Computed values

Formula, Space group, Case, Method, Remark, Electron effective mass [m_0]
RhSbS, "P213, No. 198", -, PBEsol, doubtful, 1.76
TiGeO4, "P21, No. 4", "(2,2) superlattice", PBEsol, doubtful, 2.65
Mg2Cd2Hg2S4TeSe, "Cm, No. 8", "(1,1) superlattice", PBEsol, -, 0.10
CuAgAl2O4, "R-3m, No. 166", "(1,1) superlattice", r2SCAN, -, 0.78
CsRbH2Te2, "Pm, No. 6", "(1,1) superlattice", r²SCAN+D3(BJ)-ATM, doubtful, 0.69
MgCdZnHgSe4, "Pmm2, No. 25", "(1,1) superlattice", r2SCAN, -, 0.11
Na2Cu2BrClI2, P3m1, 1 + 1 superlattice, r²SCAN+D4, -, 0.26
CsAg2IBrCl, Pmmn, 2 + 2 superlattice, PBEsol, -, 0.33
ZnSiSb2, I-42d, -, PBEsol, doubtful, 0.14
In3GaSe2S2, "Pm, No. 6", -, r2SCAN, -, 0.24
Ag2AlGaO4, "P-3m1, No. 164", "(1,1) superlattice", PBEsol, -, 0.40
SrCaGe2O6, Pmma, 2 + 2 superlattice, HSE06, -, 0.22
CdI2-type nickel dioxide, -, -, EV93, -, 0.87
titanium orthosilicate, "I41md, No. 109", -, LDA, -, 1.79
Li2Au2SeS, Amm2, 1 + 1 superlattice, r2SCAN, -, 0.48
tin disulfide, "I-42d, No. 122", -, HSE06, -, 0.40